Compound & System & Method & Remark & log10 of the equilibrium fractional coverage by the intact molecule at 250 °C, ignoring reactions \\
\hline
bare a-HfO2 & tricarbonyl(trimethylenemethane)ruthenium adsorbed on a full inhibitor layer of aniline (bound by aniline → C6H6N* + H*; 1.7 per nm²), at a gas pressure of 10 Pa, in a 1.19 nm² simulation cell & transition-state theory on optB88-vdW//r2SCAN+rVV10 & not checked against measurements; one patch of a glass that a learned potential made; with estimated vibrations & -5.6 \\
clean (100)-oriented TiN surface & H2 adsorbed on a full inhibitor layer of acetic acid (bound by AcOH → C2H3O2* + ½ H2; 5.6 per nm²), at a gas pressure of 10 Pa, in a 1.78 nm² simulation cell & transition-state theory on rev-vdW-DF2//r2SCAN+rVV10 & r2SCAN+rVV10 missed its lab check on layers' densities and losses & -8.2 \\